DFT results

formula  space group  case  functional  remark  result
MoTlO₄  Cmmm, #65  -  rMS-RPBEl  -  reflectivity at 589 nm 23.30 %; refractive index n (λ = 589 nm) 2.851; 589 nm extinction coefficient 0.195; refractive index n (λ = 193 nm) 1.709; 193 nm extinction coefficient 0.907
NiCdF₆  R-3, #148  zinc-on-cadmium substitution (Zn_{Cd}), 1 in 4  PBEsol  doubtful: two programs disagree under PBEsol  reflectivity at 589 nm 24.08 %; refractive index n (λ = 589 nm) 2.424; 589 nm extinction coefficient 1.024
NaHS  Pmc2₁, #26  -  G0W0+BSE  -  reflectivity at 589 nm 6.855 %; refractive index n (λ = 589 nm) 1.709
Ca2AgCu3P4  P-4m2  -  LDA  -  reflectivity at 589 nm 43.56 %; refractive index n (λ = 589 nm) 3.401; refractive index n (λ = 193 nm) 1.504; 193 nm extinction coefficient 1.865
alpha-WO₃  P4/nmm, #129  iron-on-tungsten substitution (Fe_{W}), 25% Fe  PBEsol  doubtful: two programs disagree under PBEsol  reflectivity at 589 nm 23.80 %; refractive index n (λ = 589 nm) 2.426; 589 nm extinction coefficient 0.999; refractive index n (λ = 193 nm) 0.634; 193 nm extinction coefficient 1.367
CuNCO  P2₁/m, #11  -  HSE06+BSE  -  reflectivity at 589 nm 16.77 %; refractive index n (λ = 589 nm) 2.387
FeAl6  Cmcm  -  LAK  -  reflectivity at 589 nm 60.57 %; refractive index n (λ = 589 nm) 4.556; 589 nm extinction coefficient 3.918; refractive index n (λ = 193 nm) 0.638; 193 nm extinction coefficient 2.702
AgIn₂SbSe₂  I-4m2, #119  -  r2SCAN  -  reflectivity at 589 nm 27.54 %; refractive index n (λ = 589 nm) 3.075; 589 nm extinction coefficient 0.606; refractive index n (λ = 193 nm) 1.359; 193 nm extinction coefficient 1.801
Ag₂SnSTe₂  Cmc2₁, #36  -  PBEsol  -  reflectivity at 589 nm 28.65 %; refractive index n (λ = 589 nm) 3.011; 589 nm extinction coefficient 0.890; refractive index n (λ = 193 nm) 1.523; 193 nm extinction coefficient 1.929
diamond (C)  -  substitutional selenium impurity (Se_{C}), 1 in 54  r2SCAN  doubtful: the moment doesn't fit the electron count, so bands are partly filled on this k-mesh  reflectivity at 589 nm 4.080 %; refractive index n (λ = 589 nm) 1.156; 589 nm extinction coefficient 0.415; refractive index n (λ = 193 nm) 2.894; 193 nm extinction coefficient 0.386
ordered WHf₀.₅Ti₀.₅SiGe₃  C2, #5  -  revTPSS  -  reflectivity at 589 nm 54.03 %; refractive index n (λ = 589 nm) 4.383; 589 nm extinction coefficient 3.026; refractive index n (λ = 193 nm) 1.743; 193 nm extinction coefficient 3.490
Mg2ZrAu2Ga2  C2/m  -  PBEsol  -  reflectivity at 589 nm 48.43 %; refractive index n (λ = 589 nm) 3.256; 589 nm extinction coefficient 2.673; 193 nm extinction coefficient 2.023
MgSc₂Si₂  P4/mbm, #127  -  SCAN+rVV10  -  reflectivity at 589 nm 53.68 %; refractive index n (λ = 589 nm) 3.485; 589 nm extinction coefficient 3.159; refractive index n (λ = 193 nm) 1.461; 193 nm extinction coefficient 2.290
ordered SnSi₂.₅Ge₀.₅C  Cm, #8  -  PBEsol  -  reflectivity at 589 nm 53.64 %; refractive index n (λ = 589 nm) 4.123; 589 nm extinction coefficient 3.054; refractive index n (λ = 193 nm) 1.200; 193 nm extinction coefficient 2.359
LaCo2Pt2Si  Cmmm  -  OFR2  -  reflectivity at 589 nm 61.26 %; refractive index n (λ = 589 nm) 2.619; 589 nm extinction coefficient 3.734; refractive index n (λ = 193 nm) 1.744; 193 nm extinction coefficient 1.677
GaAl₅Sb₆  Pmm2, #25  zinc-on-aluminum substitution (Zn_{Al}) (site 2 of 3), 1 in 10  r2SCAN  -  reflectivity at 589 nm 34.94 %; refractive index n (λ = 589 nm) 3.856; 589 nm extinction coefficient 0.355; refractive index n (λ = 193 nm) 0.747; 193 nm extinction coefficient 2.303